Calculated properties

BaPt2In (space group P63/mmc), (10-10) slab, film thickness 12.0 Å by r2SCAN => density of states within about 0.2 eV of the Fermi level 0.523 states/eV per atom
Ru4Ir4Ni (space group I4/mmm), (001) slab, film thickness 5.6 Å by MACE-MPA-0 (machine-learned potential) => surface energy 2.89 J/m²
Zr3S2Se4 (space group C2/m), sheet, 1 layer by vdW-DF => electron affinity 5.14 eV
L21 TiPd2Al, (110) slab, film thickness 6.6 Å by r2SCAN+SOC (remark: doubtful: it includes the strain energy of another functional's geometry) => surface energy 1.56 J/m²